First-principles data

## Sn3Ge2Si (P3m1), (11-20) facet, H-capped slab of thickness 4.3 Å
SevenNet-l3i5 (machine-learned potential) results
surface energy relative to the bulk and H2 molecules: 0.506 J/m²

## BiSbBr6 (R3), two-dimensional (2D) nanosheet, 1 layer thick
PBE0@PBE results
calculated smallest direct gap: 4.101 eV